First-principles data

amorphous InGaZnO4 of low density (5.53 g/cm³), O atom (neighbours Ga at 1.85 Å (which has 4 O), In at 2.11 Å (4 O), In at 2.12 Å (5 O); 3.86 Å from the defect) at an O vacancy holding one H (charge +1; as H on metal; the missing O was bonded to 2 In and 1 Ga; nearest metals In at 2.0 Å, In at 2.2 Å, Ga at 2.9 Å, Ga at 3.1 Å and Zn at 3.2 Å)
functional: LAK on r²SCAN geometries
remark: such values missed their lab check; a learned potential made the glass
¹⁷O quadrupolar coupling constant C_Q: 3.95 MHz
asymmetry parameter of the nuclear quadrupole interaction: 0.44